r²SCAN predicts that Y4Ni2InGe4 (C2/m) has an enthalpy of formation of -0.86 eV atom⁻¹. r²SCAN gives Y6Si5 (Ibam, No. 72) an enthalpy of formation of -0.74 eV atom⁻¹.